When ferroelectric LiNbO3 (11-20) (5.1 Å slab) is calculated with HSE06@PBE, the E_vac − E_CBM is 1.99 eV. In the lab, LiNbO3 (R3c) shows an electron affinity of 1.5 eV.

When orthorhombic LiMgN (0 0 1) (10.0 Å slab) is calculated with HSE06@PBE, the E_vac − E_CBM is 2.36 eV.